Computed values

At the DFT (PBEsol) level, a (001) slab of Ba2CuP2O8 (C2/m) (19.8 Å film) (remark: not the ground state) shows a valence band maximum below the vacuum level of 5.0 eV. At the HISS level, a (110) slab of KVCl6 (F-43m) (10.2 Å film) shows a valence band maximum below the vacuum level of 8.7 eV. According to HSE06+D3(BJ), a two-dimensional crystal of Ga2TeS (P63mc) (1 layer) (remark: doubtful) has a valence band maximum below the vacuum level of 5.3 eV. At the hybrid DFT (HSE06) level, a (010) slab of CaMg2S3 (Immm) (8.1 Å film) shows a valence band maximum below the vacuum level of 5.8 eV. At the DFT (r2SCAN) level, the (010) surface of TlInTiF6 (Cm) (9.1 Å film) shows a valence band maximum below the vacuum level of 6.7 eV. At the hybrid DFT (HSE06) level, a (110) slab of ZrPbO4 (I41md) (12.3 Å film) shows a valence band maximum below the vacuum level of 8.6 eV. At the DFT (r2SCAN) level, a (100) slab of Pb3Sn2S5 (C2/m) (10.6 Å film) shows a valence band maximum below the vacuum level of 5.1 eV. According to r2SCAN+D3(BJ), a two-dimensional crystal of Hf3TiS8 (R-3m) (3 layers) has a valence band maximum below the vacuum level of 6.5 eV. According to DFT-LDA, a (11-20) slab of 3R-ScCuO2 (9.6 Å film) has a valence band maximum below the vacuum level of 4.7 eV. At the hybrid DFT (HSE06) level, a (100) slab of KLi2F3 (I4/mmm) (3.8 Å film) shows a valence band maximum below the vacuum level of 8.6 eV. At the HSE12 level, a two-dimensional crystal of RhPoBr (C2/m) (2 layers) shows a valence band maximum below the vacuum level of 5.7 eV. According to DFT-LDA, the (010) surface of BaSn2Te3 (P-1) (7.0 Å film) has a valence band maximum below the vacuum level of 5.2 eV. According to DFT (PBEsol), a (11-20) slab of CsMgTlCl6 (P312) (13.3 Å film) has a valence band maximum below the vacuum level of 7.1 eV. At the DFT-LDA level, the (001) surface of NbO2 (P21/c) (10.1 Å film) shows a valence band maximum below the vacuum level of 5.0 eV. According to MS1, a (100) slab of magnesium tin nitride (MgSnN2) (Pna21) (8.9 Å film) has a valence band maximum below the vacuum level of 4.8 eV. According to DFT (r2SCAN), a (100) slab of SrAs (Immm) (9.1 Å film) has a valence band maximum below the vacuum level of 2.9 eV.